Calculated properties

At the DFT-r2SCAN level, MnRhTiSe4 in Cm shows a logarithmic volume derivative of the magnetic moment of 0.41 and a B of 67.4 GPa.

At the DFT-r2SCAN level, tetragonal Sc3Au4Zn in #123 shows an unscreened free-carrier plasma energy ħω_p of 4.89 eV, a minimum unscreened plasma energy over polarizations of 4.29 eV, an energy of the lowest plasmon mode of 11.96 eV, a −Re(ε)/Im(ε) at a wavelength of 633 nm of 0.17, a solar energy absorption of an opaque layer of 39 % and a visible transmittance T_vis at a film thickness of 10 nm of 33 %.